Calculated properties

We ran GLLB-SC on silicon tetrachloride (space group No. 217) and found that its calculated E_g is 9.58 eV.
When Zr₄Ti₂BSb₂ (space group No. 38) is calculated with DFT-r2SCAN, the average volume per atom is 19.3 Å³/atom.
When MgLa2PbO6 (space group R-3) is calculated with DFT-HSE06, the ΔE_f is -2.62 eV atom⁻¹.
When Ti₃TaAl₂N₂ (space group No. 164) (uniaxially strained by -0.5% along [11-20]) is calculated with PET-MAD-S 1.6 (machine-learned potential), the energy relative to the unstrained structure is 0.288 meV/atom and the longitudinal stress in uniaxial tension (+) or compression (−) is -1.319 GPa.